rev-vdW-DF2 predicts that the band of the umbrella of CH3 bonded to Si (2 modes per cell) at the reacting site after the step O-H* + SiMe3(NC4H8) → O-SiMe2(NC4H8)* + CH4 on hydroxylated α-cristobalite SiO2(101) (single silanols, 4.9 OH/nm²) (1.6 nm² per periodic cell) (remark: such values missed their lab check in r2SCAN+rVV10; the product may have lower forms) has an intensity-weighted harmonic frequency ΣI_iω_i/ΣI_i of 1247 cm⁻¹.